DFT results

crystal  space group  case  theory  remark  mean atomic volume [Å3/atom]
MgGeAs2  I-42d  at p = 0.5 GPa  r2SCAN meta-GGA  -  24
SiGe3  Imm2  -  GFN1-xTB (tight binding)  -  24
Cd2CoC10N4O8H14Cl4  P-1  -  DFT (PBEsol)  doubtful  12
RbInI4O12  C2  -  HSE06 hybrid DFT  -  18
TiV3In2Ge2  P3m1  -  r2SCAN meta-GGA  -  18
Hf3C2Sb  P6_3/mmc  +1.5% (0001) biaxial strain  SevenNet-l3i5 (machine-learned potential)  -  16
Ag12In3Sn  P4/mmm  -  r²SCAN+rVV10  -  18
VClBr3  Pmn2_1  at p = 1 GPa  rev-vdW-DF2  -  29
ordered Mg0.5Cd0.5MoO4  P2  -  r2SCAN meta-GGA  -  12
Li2GeTe3  P1  -  r2SCAN meta-GGA  -  29
Hf2PtNiSi4  Pm  +1.5% (001) biaxial strain  DFT (PBEsol)  -  15
SrP3  C2/m  at 1 GPa  r2SCAN meta-GGA  -  22